- YOI on PbI2: r2SCAN+rVV10 with HSE06 band edges electron barrier from the lower sheet into the upper 1.84 eV
- SnSb<sub>2</sub>Te<sub>4</sub>/molybdenum diselenide van der Waals heterostructure: r2SCAN+rVV10 with HSE06 band edges electron barrier from the lower sheet into the upper -0.609 eV
- HfSSe on PtSSe: r2SCAN+rVV10 with HSE06 band edges electron barrier from the lower sheet into the upper -0.859 eV
- WSi<sub>2</sub>N<sub>4</sub>/bismuth selenide van der Waals heterostructure: r2SCAN+rVV10 with HSE06 band edges electron barrier from the lower sheet into the upper 2.44 eV
- lanthanum oxychloride/WSSe van der Waals heterostructure: r2SCAN+rVV10 with HSE06 band edges electron barrier from the lower sheet into the upper 1.10 eV
- indium oxybromide/antimony triiodide van der Waals heterostructure: r2SCAN+rVV10 with HSE06 band edges electron barrier from the lower sheet into the upper -0.280 eV
- tungsten ditelluride/antimonene van der Waals heterostructure: r2SCAN+rVV10 with HSE06 band edges electron barrier from the lower sheet into the upper -0.239 eV
- cadmium iodide/PbFI van der Waals heterostructure: r2SCAN+rVV10 with HSE06 band edges electron barrier from the lower sheet into the upper 0.643 eV